cubic RhTe2 in Pa-3; DFT (r2SCAN); magnetic moment: 0.00 μB per atom
WOSCl6 in P1; rev-vdW-DF2; magnetic moment: 0.00 μB per atom
monoclinic Y3Al4SbSe12 in Pm; r2SCAN+rVV10; magnetic moment: 0.00 μB per atom
cubic LaBi3 in Pm-3m; r2SCAN+rVV10; magnetic moment: 0.00 μB per atom
rhombohedral Pd2Te4Se3 in R3; r2SCAN+rVV10; magnetic moment: 0.00 μB per atom
orthorhombic BaCuIrS3 in Cmcm; DFT (r2SCAN); magnetic moment: 0.00 μB per atom
calcite-type GaBO3 in R-3c; DFT (r2SCAN); magnetic moment: 0.00 μB per atom
monoclinic LiAl(CN2)2 in C2/m; DFT (r2SCAN); magnetic moment: 0.00 μB per atom
TiWB2 in Pmma; DFT (r2SCAN); magnetic moment: 0.00 μB per atom
trigonal Na2ZrBr6 in P-31m; rev-vdW-DF2; magnetic moment: 0.00 μB per atom
cubic La3Yb in Pm-3m; DFT (r2SCAN); magnetic moment: 0.00 μB per atom
Rb2CuAlSb2 in Pmmn; r2SCAN+rVV10; magnetic moment: 0.00 μB per atom
orthorhombic CsPbSb in Imm2; r2SCAN+rVV10; magnetic moment: 0.00 μB per atom
hexagonal Ba3(BO3)As in P63/mmc; DFT (r2SCAN); magnetic moment: 0.00 μB per atom
orthorhombic ReCoB in Pnma; DFT (PBEsol); magnetic moment: 0.00 μB per atom
rhombohedral Pd3Cd2Se2 in R-3m; r2SCAN+rVV10; magnetic moment: 0.00 μB per atom
orthorhombic CdSb in Immm; DFT (r2SCAN); magnetic moment: 0.00 μB per atom
monoclinic SrMgZn4P4 in P2/m; DFT (PBEsol); magnetic moment: 0.00 μB per atom
monoclinic RbLuSn2O6 in C2/m; r2SCAN+rVV10; magnetic moment: 0.00 μB per atom
4H-SnSe2 in P63mc; HSE06+D3; magnetic moment: 0.00 μB per atom
InGaO3 in Ibca; DFT (r2SCAN); magnetic moment: 0.00 μB per atom
tetragonal CsBaLaF6 in I4mm; DFT (r2SCAN); magnetic moment: 0.00 μB per atom
hexagonal Pd5Bi in P-62m; DFT (r2SCAN); magnetic moment: 0.00 μB per atom
rhombohedral ordered Sn0.5Ge0.5F3 in R-3; r2SCAN+rVV10; magnetic moment: 0.00 μB per atom
monoclinic ReAlSi in C2/m; DFT (r2SCAN); magnetic moment: 0.00 μB per atom
trigonal CsScMo2O8 in P-3m1; DFT (r2SCAN); magnetic moment: 0.00 μB per atom
K2Ga2As2O7 in Imm2; r2SCAN+rVV10; magnetic moment: 0.00 μB per atom
monoclinic In(NO2)Cl2 in C2/c; rev-vdW-DF2; magnetic moment: 0.00 μB per atom
Ba(OH)Cl in P63mc; r2SCAN+rVV10; magnetic moment: 0.00 μB per atom
orthorhombic Li2B2Se5 in Cmcm; DFT (r2SCAN); magnetic moment: 0.00 μB per atom
orthorhombic SrZnNBr in Cmcm; DFT (r2SCAN); magnetic moment: 0.00 μB per atom
triclinic Tl2(IO3)3 in P-1; r2SCAN+rVV10; magnetic moment: 0.00 μB per atom